Calculated properties

When Mo substituting for Cr in Cr2Hf2C3 (P-1) (1 in 10) is calculated with PBEsol, the density of electronic states g(E) within roughly 0.4 eV on either side of the Fermi level is 0.554 states/eV per atom.

When the (110) surface of K2NaCrF6 (Fm-3m) (5.8 Å film) is calculated with PBEsol, the surface formation energy is 0.45 J/m².

When Hf2MnCo3 (R-3m) is calculated with LDA, the magnetization M is 0.36 Bohr magnetons per atom.

When the (100) surface of SrMgGe (Pnma) (7.8 Å film) is calculated with SCAN (remark: doubtful: it includes the strain energy of another functional's geometry), the surface formation energy is 1.02 J/m².

When a Bi-on-Hf substitution (Bi<sub>Hf</sub>) in rhombohedral HfPt<sub>2</sub>S<sub>6</sub> (R-3) (1 out of 4) is calculated with HLE17, the largest local magnetic moment (spin contribution) is 0.106 μ_B.

When the (100) face of orthorhombic RbKPtTe<sub>2</sub> (Imm2) (6.0 Å slab) is calculated with r2SCAN (remark: doubtful), the vacuum work function is 3.53 eV.

We ran HSE06 on the (11-20) face of rhombohedral BaIrNiCu (R3m) (6.3 Å slab) and found that its vacuum work function is 3.08 eV.

We ran HSE06 on the (100) face of tetragonal PtPd<sub>3</sub> (I4/mmm) (7.8 Å slab) and found that its density of electronic states g(E) within roughly 0.2 eV on either side of the Fermi level is 0.915 states/eV per atom.

We ran optB86b-vdW on tetragonal VPd (P4/nmm) (remark: doubtful: it includes the strain energy of another functional's geometry) and found that its formation energy from the elements is -0.18 eV atom⁻¹.

We ran optB88-vdW on I substituting for Te (next to 3 Mo) in TiMoSe2Te2 (P3m1) (12.5% I) and found that its density of electronic states g(E) within roughly 0.4 eV on either side of the Fermi level is 0.577 states/eV per atom.

We ran HSE06 on the (11-20) face of trigonal Ta<sub>2</sub>Nb<sub>2</sub>CN (P3m1) (9.3 Å slab) and found that its vacuum work function is 3.42 eV.

We ran PBEsol on the (110) face of tetragonal CoPt<sub>3</sub> (P4/mmm) (7.7 Å slab) and found that its spin polarisation of the electronic states near the Fermi level is -23.30 % and its largest local magnetic moment (spin contribution) is 1.988 μ_B.

We ran LDA on hexagonal Hf<sub>4</sub>SnAsN<sub>2</sub> (P-6m2) (remark: doubtful) and found that its density of electronic states g(E) within roughly 0.4 eV on either side of the Fermi level is 0.380 states/eV per atom.

We ran HSE06 on triclinic CdHg<sub>5</sub>S<sub>2</sub>Se<sub>4</sub> (P1) and found that its calculated band gap is 0.27 eV.

We ran PBEsol on orthorhombic Mn<sub>6</sub>Fe<sub>5</sub>Ge (Cmmm) and found that its magnetization M is 1.41 Bohr magnetons per atom.

We ran PBEsol on In substituting for Mg (13-fold site) in Mg6YAg4 (P-6m2) (1 in 18) and found that its energy of substitution is -0.03 eV.

We ran r2SCAN on the (110) face of cubic ScAuAgGa (F-43m) (9.2 Å slab) and found that its average nearest-neighbor distance ⟨d<sub>NN</sub>⟩ is 2.694 Å, its geometric slab thickness excluding atomic radii is 8.264 Å and its minimum atomic pair distance r<sub>min</sub> is 2.634 Å.

When a neutral Ag vacancy in Au5Ag4Zn4 (P-1) (26-atom cell, from the pure elements) is calculated with r2SCAN, the defect formation enthalpy ΔH<sub>f</sub> is 0.50 eV.

We ran SevenNet-l3i5 (machine-learned potential) on orthorhombic BaAg<sub>2</sub>VS<sub>4</sub> (I222) and found that its V/N is 24.2 A^3/atom.

When a neutral Mg-site vacancy (V<sub>Mg</sub>) (site 4 of 4) in tetragonal Sr<sub>2</sub>Mg<sub>5</sub>In<sub>3</sub> (P-4m2) (supercell of 30 atoms) is calculated with HSE12s, the density of electronic states g(E) within roughly 0.4 eV on either side of the Fermi level is 0.439 states/eV per atom.

We ran BEEF-vdW on Ag substituting for Ir (site 2 of 4) in La3Ir8In (Cm) (1 in 24) and found that its density of electronic states g(E) within roughly 0.4 eV on either side of the Fermi level is 0.865 states/eV per atom.

When the (110) surface of MgSc3Ru2 (P4/mmm) (4.5 Å film) is calculated with r2SCAN+D3(BJ)-ATM, the surface formation energy is 1.77 J/m².

When the (11-20) surface of Ni2CuIn2 (P3m1) (4.2 Å film) is calculated with HSE06, the vacuum work function is 4.27 eV.

When a K-on-Ba substitution (K<sub>Ba</sub>) in tetragonal BaTeSe<sub>2</sub> (P4mm) (1 out of 8) is calculated with r2SCAN+SOC (remark: doubtful: it includes the strain energy of another functional's geometry), the energy of substitution is 2.30 eV.

When the (100) surface of BiInO3 (Pna21) (11.9 Å film) is calculated with r2SCAN, the electron affinity (EA) is 3.37 eV.

We ran r2SCAN on La4PdPt7Ag2Ga6 (I-42m) (remark: doubtful: it includes the strain energy of another functional's geometry) and found that its mixing enthalpy with respect to P-4m2 La<sub>2</sub>Pd<sub>4</sub>AgGa<sub>3</sub> and P-4m2 La<sub>2</sub>Pt<sub>4</sub>AgGa<sub>3</sub> is -5.522 meV per atom.

We ran r2SCAN on the (110) face of cubic Co<sub>2</sub>AlSi (Fm-3m) (7.9 Å slab) (remark: doubtful) and found that its surface formation energy is 1.95 J/m².

When BaYAgIn (Imm2) is calculated with PBEsol, the V/N is 29.0 A^3/atom.

We ran vdW-DF3-opt1 on tetragonal CaRhIrSn<sub>2</sub> (P4/nmm) and found that its density of electronic states g(E) within roughly 0.2 eV on either side of the Fermi level is 0.526 states/eV per atom.

When monoclinic ordered AlAs<sub>0.3</sub>P<sub>0.5</sub>Sb<sub>0.2</sub> (Pm) is calculated with GFN1-xTB (tight binding) (remark: doubtful: it includes the strain energy of another functional's geometry), the mixing enthalpy with respect to R-3m Al<sub>5</sub>As<sub>4</sub>Sb and R-3m Al<sub>5</sub>P<sub>4</sub>Sb is -45.32 meV per atom.

When a Cl-on-Se substitution (Cl<sub>Se</sub>) in rhombohedral ordered Hg<sub>0.5</sub>Zn<sub>0.5</sub>Se<sub>0.25</sub>Te<sub>0.75</sub> (R3m) (1 out of 4) is calculated with HSE06, the calculated E<sub>gap</sub> (HOMO-LUMO) is 0.000 eV.

We ran PBEsol on monoclinic ordered Cs<sub>2</sub>Zn<sub>0.5</sub>Cd<sub>0.5</sub>SbH (Pm) and found that its G<sub>H</sub> is 6.92 GPa, its Young's modulus (Voigt–Reuss–Hill average) is 17.90 GPa, its highest Gamma-point phonon wavenumber of the calculated cell is 1286 cm^-1, its mixing enthalpy with respect to P21/m Cs<sub>2</sub>CdSbH and P21/m Cs<sub>2</sub>ZnSbH is 4.203 meV per atom, its Poisson's ratio (Voigt–Reuss–Hill average) is 0.293 and its longitudinal sound velocity v<sub>l</sub> (polycrystalline) is 2.304 km s⁻¹.